First-principles data

Compound & Case & Method & Remark & Result \\
\hline
amorphous ternary oxide containing gallium and zinc in a mole ratio of 1 to 5 & Zn atom (bonded to 4 O; 3.48 Å from the defect) (the lower in coupling of 2 such) at an O vacancy with one H 2.8 Å away (charge -1; as H on metal; the missing O was bonded to 1 Ga and 2 Zn; the metals nearest to the vacant site are Zn at 1.5 Å, Ga at 1.6 Å, Zn at 1.9 Å, Zn at 3.2 Å and Zn at 3.5 Å) & HSE06 on r²SCAN geometries & such values missed their lab check; a learned potential made the glass; metals trap two of the electrons, and in HSE06 such forms are almost never as stable as charge +1 & quadrupole coupling C_Q of ⁶⁷Zn 6.6 MHz \\
amorphous Ga-Zn oxide (Ga:Zn = 1:1) & Zn atom (bonded to 4 O; 3.74 Å from the defect) at interstitial H (charge -1; as a hydroxyl; nearest metals Zn at 2.4 Å, Zn at 2.5 Å, Ga at 2.6 Å, Ga at 2.8 Å and Zn at 3.0 Å) & r2SCAN & such values missed their lab check; a learned potential made the glass; metals trap two of the electrons; includes a lasting rearrangement of the glass & quadrupole coupling C_Q of ⁶⁷Zn 16.7 MHz; field-gradient asymmetry η 0.20 \\
amorphous Ga-Zn oxide (Ga:Zn = 2:1) & Zn atom (bonded to 4 O; 3.89 Å from the defect) at an O vacancy (charge 0; the missing O was bonded to 2 Ga and 1 Zn; nearest metals Ga at 1.5 Å, Ga at 1.6 Å, Zn at 1.6 Å, Zn at 3.7 Å and Ga at 3.8 Å) & LAK on r²SCAN geometries & such values missed their lab check; a learned potential made the glass & quadrupole coupling C_Q of ⁶⁷Zn 37.3 MHz \\
amorphous ternary oxide containing gallium and zinc in a mole ratio of 1 to 2 & Zn atom (bonded to 5 O; 3.86 Å from the defect) at an O vacancy holding one H (charge -1; as H on metal; the missing O was bonded to 3 Ga; nearest metals Ga at 1.5 Å, Ga at 1.9 Å, Ga at 2.0 Å, Zn at 2.5 Å and Zn at 3.4 Å) & LAK on r²SCAN geometries & such values missed their lab check; a learned potential made the glass; it may ionize in a larger cell; metals trap two of the electrons, and in HSE06 such forms are almost never as stable as charge +1 & quadrupole coupling C_Q of ⁶⁷Zn 11.8 MHz \\
amorphous ternary oxide containing indium and zinc in a mole ratio of 1 to 3 & Zn atom (bonded to 4 O; 3.99 Å from the defect) (the lower in coupling of 2 such) at an O vacancy with one H 3.0 Å away (charge -1; as H on metal; the missing O was bonded to 1 In and 3 Zn; the metals nearest to the vacant site are Zn at 1.4 Å, Zn at 1.5 Å, In at 2.1 Å, Zn at 2.5 Å and Zn at 3.2 Å) & r2SCAN & such values missed their lab check; a learned potential made the glass; it may ionize in a larger cell; metals trap two of the electrons, and in HSE06 such forms are almost never as stable as charge +1 & quadrupole coupling C_Q of ⁶⁷Zn -12.8 MHz; field-gradient asymmetry η 0.65 \\
amorphous phase of In-Ga-Zn-O with 1:3:6 cation stoichiometry & Zn atom (bonded to 3 O; to 4 O without the defect; 1.58 Å from the defect) at an O vacancy (charge 0; the missing O was bonded to 2 Ga and 2 Zn; nearest metals Ga at 1.5 Å, Zn at 1.6 Å, Zn at 2.3 Å, Ga at 2.7 Å and Ga at 3.5 Å) & LAK on r²SCAN geometries & such values missed their lab check; a learned potential made the glass & quadrupole coupling C_Q of ⁶⁷Zn 22.9 MHz \\
amorphous ternary oxide containing indium and zinc in a mole ratio of 1 to 2 & Zn atom (bonded to 3 O; to 4 O without the defect; 1.56 Å from the defect) at an O vacancy (charge 0; the missing O was bonded to 4 Zn; nearest metals Zn at 1.6 Å, Zn at 1.7 Å, Zn at 1.8 Å, Zn at 2.4 Å and Zn at 3.4 Å) & HSE06 on r²SCAN geometries & such values missed their lab check; a learned potential made the glass & quadrupole coupling C_Q of ⁶⁷Zn 15.8 MHz \\
amorphous ternary oxide containing indium and zinc in a mole ratio of 1 to 5 & Zn atom (bonded to 3 O; to 4 O without the defect; 2.29 Å from the defect) at an O vacancy holding two H (charge 0; as two H on metals; the missing O was bonded to 4 Zn; nearest metals Zn at 1.7 Å, Zn at 2.0 Å, Zn at 2.1 Å, Zn at 2.6 Å and In at 3.1 Å) & LAK on r²SCAN geometries & such values missed their lab check; a learned potential made the glass & quadrupole coupling C_Q of ⁶⁷Zn 50.0 MHz \\
amorphous phase of In-Ga-Zn-O with 2:1:3 cation stoichiometry & Zn atom (neighbours O at 1.91, 1.95, 2.12, 2.24 and 2.31 Å; nearest metal Zn at 2.67 Å; 3.49 Å from the defect) at an O vacancy (charge +2; the missing O was bonded to 3 In and 1 Zn; nearest metals In at 2.3 Å, In at 2.3 Å, In at 2.4 Å, Zn at 2.8 Å and Zn at 3.3 Å) & r2SCAN & such values missed their lab check; a learned potential made the glass & quadrupole coupling C_Q of ⁶⁷Zn -15.9 MHz; field-gradient asymmetry η 0.58 \\